CsK2SbS4 (I-42m) by r²SCAN+rVV10 => electron DOS effective mass 1.3 m_e, effective density of states in the conduction band at 300 K 3.6e+19 per cm³, energy offset of the second conduction band from the first 1.73 eV, hole effective mass 4.5 m_e, m*_DOS,h 5.9 m_e, hole effective density of states (Nv) at 300 K 3.6e+20 per cm³
NaMnAsO4 (Pnma) by r²SCAN+U => electron DOS effective mass 0.43 m_e, effective density of states in the conduction band at 300 K 7.1e+18 per cm³, energy separation to the next conduction band of the same spin 1.26 eV, hole effective mass 7.0 m_e, m*_DOS,h 9.5 m_e, hole effective density of states (Nv) at 300 K 7.4e+20 per cm³
C12H11Br2CuN3 (P21) by r²SCAN+rVV10 => electron DOS effective mass 10 m_e, effective density of states in the conduction band at 300 K 8.2e+20 per cm³, energy separation to the next conduction band of the same spin 0.00 eV, energy of the opposite-spin conduction band minimum above the CBM 1.15 eV, hole effective mass 3.8 m_e, m*_DOS,h 3.1 m_e
KLiPa2S5 (potassium lithium protactinium sulfide) (I4/mcm) by r2SCAN => electron DOS effective mass 9.4 m_e, effective density of states in the conduction band at 300 K 7.2e+20 per cm³, energy separation to the next conduction band of the same spin 0.00 eV, energy of the opposite-spin conduction band minimum above the CBM 0.03 eV, hole effective mass 4.4 m_e, m*_DOS,h 2.8 m_e
PuBr2Cl5 (C2/m) by r²SCAN+rVV10 => electron DOS effective mass 15 m_e, effective density of states in the conduction band at 300 K 1.4e+21 per cm³, energy separation to the next conduction band of the same spin 0.02 eV, hole effective mass 3.9 m_e, m*_DOS,h 10 m_e, hole effective density of states (Nv) at 300 K 8.2e+20 per cm³
Ca2ScPuO6 (calcium scandium plutonium oxide) (P21/c) by r2SCAN => electron DOS effective mass 21 m_e, effective density of states in the conduction band at 300 K 2.4e+21 per cm³, energy separation to the next conduction band of the same spin 0.00 eV, energy of the opposite-spin conduction band minimum above the CBM 0.39 eV, hole effective mass 7.4 m_e, m*_DOS,h 6.7 m_e
NiSnO3 (nickel tin oxide) (R3c) by r²SCAN+U => electron DOS effective mass 0.29 m_e, effective density of states in the conduction band at 300 K 3.9e+18 per cm³, energy separation to the next conduction band of the same spin 2.30 eV, hole effective mass 6.0 m_e, m*_DOS,h 15 m_e, hole effective density of states (Nv) at 300 K 1.4e+21 per cm³
MgNiF6 (R-3) by r²SCAN+U => electron DOS effective mass 19 m_e, effective density of states in the conduction band at 300 K 2.1e+21 per cm³, energy offset of the second conduction band from the first 0.03 eV, hole effective mass 7.7 m_e, m*_DOS,h 23 m_e, hole effective density of states (Nv) at 300 K 2.7e+21 per cm³
AcAgTeSe (R-3m) by r²SCAN+rVV10 => electron DOS effective mass 0.40 m_e, effective density of states in the conduction band at 300 K 6.4e+18 per cm³, energy offset of the second conduction band from the first 0.63 eV, hole effective mass 1.1 m_e, m*_DOS,h 3.2 m_e, hole effective density of states (Nv) at 300 K 1.4e+20 per cm³
RaSiH6 (R-3m) by r2SCAN => electron DOS effective mass 0.34 m_e, effective density of states in the conduction band at 300 K 5e+18 per cm³, energy offset of the second conduction band from the first 2.26 eV, hole effective mass 0.95 m_e, m*_DOS,h 2.0 m_e, hole effective density of states (Nv) at 300 K 6.9e+19 per cm³
Na2SbO(OH)5 (P-1) by r2SCAN => electron DOS effective mass 0.47 m_e, effective density of states in the conduction band at 300 K 8e+18 per cm³, energy offset of the second conduction band from the first 1.80 eV, hole effective mass 16 m_e, m*_DOS,h 17 m_e, hole effective density of states (Nv) at 300 K 1.8e+21 per cm³
KLiZnP2O7 (Pmc21) by r2SCAN => electron DOS effective mass 0.55 m_e, effective density of states in the conduction band at 300 K 1e+19 per cm³, energy offset of the second conduction band from the first 0.82 eV, hole effective mass 6.1 m_e, m*_DOS,h 7.7 m_e, hole effective density of states (Nv) at 300 K 5.4e+20 per cm³
ordered NaSe0.5S0.5 (P-6m2) by r2SCAN => electron DOS effective mass 0.48 m_e, effective density of states in the conduction band at 300 K 8.3e+18 per cm³, energy offset of the second conduction band from the first 1.44 eV, hole effective mass 2.1 m_e, m*_DOS,h 3.9 m_e, hole effective density of states (Nv) at 300 K 2e+20 per cm³
SmP3O9 (C2221) by r2SCAN => electron DOS effective mass 0.54 m_e, effective density of states in the conduction band at 300 K 1e+19 per cm³, energy offset of the second conduction band from the first 0.45 eV, hole effective mass 3.4 m_e, m*_DOS,h 8.3 m_e, hole effective density of states (Nv) at 300 K 6e+20 per cm³
AgZnGaS3 (silver zinc gallium sulfide) (Cm) by r2SCAN => electron DOS effective mass 0.20 m_e, effective density of states in the conduction band at 300 K 2.2e+18 per cm³, energy offset of the second conduction band from the first 1.61 eV, hole effective mass 1.1 m_e, m*_DOS,h 2.3 m_e, hole effective density of states (Nv) at 300 K 8.8e+19 per cm³
BiIn2Se4I (Pnma) by r²SCAN+rVV10 => electron DOS effective mass 1.1 m_e, effective density of states in the conduction band at 300 K 2.7e+19 per cm³, energy offset of the second conduction band from the first 0.00 eV, hole effective mass 1.9 m_e, m*_DOS,h 5.9 m_e, hole effective density of states (Nv) at 300 K 3.6e+20 per cm³
Cs(UO2)2(C2O4)2(OH)·H2O (P21/m) by r²SCAN+U => electron DOS effective mass 44 m_e, effective density of states in the conduction band at 300 K 7.4e+21 per cm³, energy offset of the second conduction band from the first 0.00 eV, hole effective mass 3.6 m_e, m*_DOS,h 7.4 m_e, hole effective density of states (Nv) at 300 K 5e+20 per cm³
Sr6N3ClF2 (P-3m1) by r2SCAN => electron DOS effective mass 0.43 m_e, effective density of states in the conduction band at 300 K 7e+18 per cm³, energy offset of the second conduction band from the first 0.38 eV, hole effective mass 9.1 m_e, m*_DOS,h 18 m_e, hole effective density of states (Nv) at 300 K 2e+21 per cm³
K2NiMo2O8 (Cmce) by r²SCAN+U => electron DOS effective mass 9.0 m_e, effective density of states in the conduction band at 300 K 6.7e+20 per cm³, energy separation to the next conduction band of the same spin 0.00 eV, hole effective mass 31 m_e, m*_DOS,h 12 m_e, hole effective density of states (Nv) at 300 K 1.1e+21 per cm³
Cs2Pm2HfTe6 (C2/m) by r²SCAN+rVV10 => electron DOS effective mass 0.91 m_e, effective density of states in the conduction band at 300 K 2.2e+19 per cm³, energy offset of the second conduction band from the first 0.15 eV, hole effective mass 0.50 m_e, m*_DOS,h 1.1 m_e, hole effective density of states (Nv) at 300 K 2.8e+19 per cm³
CuVF6 (copper vanadium fluoride) (P-1) by r2SCAN => electron DOS effective mass 3.8 m_e, effective density of states in the conduction band at 300 K 1.8e+20 per cm³, energy separation to the next conduction band of the same spin 0.30 eV, energy of the opposite-spin conduction band minimum above the CBM 1.05 eV, hole effective mass 6.6 m_e, m*_DOS,h 7.5 m_e
NiPtHfO6 (nickel platinum hafnium oxide) (P42nm) by r²SCAN+U => electron DOS effective mass 12 m_e, effective density of states in the conduction band at 300 K 1.1e+21 per cm³, energy separation to the next conduction band of the same spin 0.00 eV, hole effective mass 2.3 m_e, m*_DOS,h 5.9 m_e, hole effective density of states (Nv) at 300 K 3.6e+20 per cm³
GaAlS3 (gallium aluminum sulfide) (Cc) by r2SCAN => electron DOS effective mass 0.43 m_e, effective density of states in the conduction band at 300 K 7.1e+18 per cm³, energy offset of the second conduction band from the first 0.23 eV, hole effective mass 1.7 m_e, m*_DOS,h 3.8 m_e, hole effective density of states (Nv) at 300 K 1.9e+20 per cm³
Ra2CuO3 (radium copper oxide) (Immm) by r2SCAN => electron DOS effective mass 3.2 m_e, effective density of states in the conduction band at 300 K 1.4e+20 per cm³, energy separation to the next conduction band of the same spin 1.10 eV, hole effective mass 0.62 m_e, m*_DOS,h 1.9 m_e, hole effective density of states (Nv) at 300 K 6.6e+19 per cm³